Simulation summary

| Formula | Symmetry | Case | Theory | Mean distance from B to 3 Ge neighbours (for the defect's B, 64-site cell, one k-point) [Å] |
|---|---|---|---|---|
| diamond-cubic germanium | Fd3̄m | boron-arsenic pair (B_Ge–As_Ge), C_3v configuration in the 0 charge state, lattice constants fixed at measured values | RPBE | 2.145 |